First-principles data

CaGeO3 in Cmcm
functional: r2SCAN+rVV10
ρ_calc: 5.18 g/cm^3
formation energy with respect to competing phases: 78 meV per atom
crystal binding energy relative to isolated atoms: 5.46 eV/atom
expt.: CaGeO3 (perovskite, Pnma): density 5.17 g/cm³